Simulation summary

We ran DFT (r2SCAN) on Hf3Co4Si4 in Immm, no. 71 and found that its plasma frequency is 2.43 eV, its rms Fermi velocity is 2.70 ×10⁵ m/s, its resistivity times mean free path is 24.4 ×10⁻¹⁶ Ω m², its lowest plasma frequency is 1.67 eV, its highest plasma frequency is 3.13 eV and its resistivity times mean free path along best axis is 15.5 ×10⁻¹⁶ Ω m².

We ran DFT (r2SCAN) on Rb4Nb2Si8O23 in P-1 and found that its bulk over shear modulus is 1.26, its longitudinal sound speed is 5.30 km/s, its transverse sound speed is 3.30 km/s, its mean sound speed is 3.63 km/s, its Debye temperature is 440 K and its minimum lattice thermal conductivity is 1.1 W/(m K).

We ran DFT (r2SCAN) on V5CrGe2 in P-4m2, no. 115 and found that its field gradient Vzz (Cr) is 1.09 ×10²¹ V/m², its field gradient's asymmetry (Cr) is 0.00, its quadrupole coupling size (Cr) is 3.95 MHz, its highest NQR line (Cr) is 1.97 MHz, its field gradient Vzz (Ge) is 1.16 ×10²¹ V/m² and its field gradient's asymmetry (Ge) is 0.65.

We ran DFT (r2SCAN) on KTiHF6 in P1, no. 1 and found that its distance to the next valence band is 0.25 eV.